First-principles data

According to r²SCAN, CaI3(SCN) (space group Pmn21) has a formation energy per atom of -0.61 eV atom⁻¹.
At the r²SCAN level, Ca2ZnGe2 (space group P4/mbm) shows a formation energy per atom of -0.53 eV atom⁻¹.
At the r²SCAN level, Au1 Na1 Si1 (space group P-6m2) shows a formation energy per atom of -0.21 eV atom⁻¹.
At the r2SCAN+U level, orthorhombic CaFeO3 shows a formation energy per atom of -2.23 eV atom⁻¹.
According to r2SCAN+rVV10, Ra2 Se4 Zr1 (space group Pbam) has a formation energy per atom of -1.93 eV atom⁻¹.
At the r2SCAN+rVV10 level, anti-K2NiF4-type K4OBr2 shows a formation energy per atom of -1.66 eV atom⁻¹.
According to r2SCAN+D4, TiAs2O7 (space group C2) has a formation energy per atom of -1.93 eV atom⁻¹.
According to r2SCAN+D4, Ge1 Te4 Th1 (space group P4mm) has a formation energy per atom of -0.69 eV atom⁻¹.
According to r2SCAN+rVV10, Ba1 H1 N1 Sr1 (space group P3m1) has a formation energy per atom of -0.74 eV atom⁻¹.
According to r2SCAN+D4, As1 Br1 Hg2 (space group Pmma) has a formation energy per atom of -0.26 eV atom⁻¹.
According to r2SCAN+rVV10, Br1 Ca1 F1 Te1 (space group P222_1) has a formation energy per atom of -2.42 eV atom⁻¹.
At the PBEsol level, Be3 Rh1 (space group Pmmn) shows a formation energy per atom of -0.47 eV atom⁻¹.
At the r²SCAN level, L21 Cu2ZnAl shows a formation energy per atom of -0.18 eV atom⁻¹.
At the r2SCAN+rVV10 level, NaCa3Ag2O6 (space group Cm) shows a formation energy per atom of -1.91 eV atom⁻¹.
According to r2SCAN+rVV10, Ba1 S2 (space group C2/c) has a formation energy per atom of -1.69 eV atom⁻¹.
At the r²SCAN level, Sb2 Th1 Y1 (space group R-3m) shows a formation energy per atom of -1.25 eV atom⁻¹.
At the r2SCAN+rVV10 level, As2 Li4 Zn1 (space group Pmn2_1) shows a formation energy per atom of -0.71 eV atom⁻¹.
According to r2SCAN+rVV10, F2 O3 P4 Si2 (space group C2) has a formation energy per atom of -1.98 eV atom⁻¹.
According to r²SCAN, H2 Ta1 Ti2 (space group I4/mmm) has a formation energy per atom of -0.26 eV atom⁻¹.
At the r²SCAN level, O22 P6 Si2 Y2 (space group R-3c) shows a formation energy per atom of -2.79 eV atom⁻¹.
According to PBEsol, BaCdSbP (space group P4/nmm) has a formation energy per atom of -0.66 eV atom⁻¹.
At the r2SCAN+rVV10 level, Cl3 In1 Sn1 (space group R-3) shows a formation energy per atom of -1.11 eV atom⁻¹.
At the r2SCAN+rVV10 level, Hg2MoO4·H2O (space group P-1) (nonmagnetic calculation) shows a formation energy per atom of -1.25 eV atom⁻¹.
At the r²SCAN level, B1 Be1 Nb1 (space group P6_3/mmc) shows a formation energy per atom of -0.70 eV atom⁻¹.
According to r2SCAN+rVV10, AgI (space group Cmcm) has a formation energy per atom of -0.26 eV atom⁻¹. In experiments on AgI (phase not stated), the formation enthalpy is -61.84 kJ/mol (298 K).
According to r2SCAN+rVV10, As3 Hf2 K1 O12 (space group R-3c) has a formation energy per atom of -2.34 eV atom⁻¹.
According to r²SCAN, Nb1 O4 Sm1 (space group P2_1/c) has a formation energy per atom of -3.39 eV atom⁻¹.
At the r²SCAN level, C1 Cd1 Zr3 (space group Pm-3m) shows a formation energy per atom of -0.52 eV atom⁻¹.
At the r2SCAN+rVV10 level, B1 I4 Na1 (space group Cmcm) shows a formation energy per atom of -0.48 eV atom⁻¹.
At the r2SCAN+rVV10 level, Be5 F16 K3 Li3 (space group P-1) shows a formation energy per atom of -3.35 eV atom⁻¹.
According to r²SCAN, Mo1 Nb1 Sn1 (space group Cmcm) has a formation energy per atom of 0.00 eV atom⁻¹.
At the r2SCAN+rVV10 level, N1 Na2 Sr2 (space group P-3m1) shows a formation energy per atom of -0.42 eV atom⁻¹.